Calculated properties

Formula & Space group & System & Theory & Remark & Calculated E$_{gap}$ [eV] & lab value \\
\hline
tetragonal LiAlI$_{4}$ & I$\bar{4}$ & -0.5% (100) biaxial strain & HSE06 hybrid DFT & - & 4.83 & - \\
Cs2K2Mg4SbAs3 & I4mm & - & r2SCAN meta-GGA & - & 1.44 & - \\
B2 NiMn & Pm-3m & - & DFT (PBEsol) & - & 0.00 & NiMn (L1_0, P4/mmm): band gap = 0 eV (a metal, no gap) \\
orthorhombic W$_{2}$CuAl & Pmmm & - & HSE06 hybrid DFT & - & 0.00 & - \\
triclinic CaAg$_{2}$SiSe$_{3}$S & P1 & - & TM & doubtful: it relaxed to a cell whose proportions differ from the given one's by over 8% & 0.27 & - \\
Na2Ta2SeS3 & P3m1 & - & HSE06 hybrid DFT & - & 1.02 & - \\
rhombohedral MgAl$_{2}$SnO$_{6}$ & R3 & +1.5% (0001) biaxial strain & HSE06 hybrid DFT & - & 4.91 & - \\
rhombohedral Mg$_{2}$Cu$_{3}$S$_{4}$Te & R3m & +3% [0001] uniaxial strain & r2SCAN meta-GGA & - & 0.00 & - \\
trigonal TaTiSn$_{2}$C$_{4}$ & P3m1 & - & HSE06 hybrid DFT & - & 0.00 & - \\
orthorhombic B$_{3}$NP$_{2}$ & Imm2 & +3.6% uniaxial deformation along [001], cell otherwise fixed & evGW@r²SCAN & - & 1.82 & - \\
triclinic ordered ZrS$_{0.5}$Se$_{1.5}$ & P1 & - & GW (G₀W₀@HSE06) & - & 1.30 & - \\
tetragonal Ti$_{3}$MoRu$_{2}$ & P4/mmm & in the Zr$_{3}$MoRu$_{2}$ lattice & DFT-LDA & - & 0.00 & - \\
trigonal InAl$_{3}$N$_{2}$As$_{2}$ & P3m1 & [1$\bar{1}$00]–[11$\bar{2}$0] shear strain: +3.6% & HSE06 hybrid DFT & - & 0.00 & - \\
cubic MnRuNiAl & F$\bar{4}$3m & +0.75% [001] uniaxial strain & WC & - & 0.00 & - \\
Cu6SnWSe4S4 & Imm2 & +2.4% biaxial strain in the (010) plane & HSE06 hybrid DFT & - & 1.30 & - \\
Pt2Mo-type VNi$_{2}$ & - & -2.4% (001) biaxial strain & HSE12 & - & 0.00 & - \\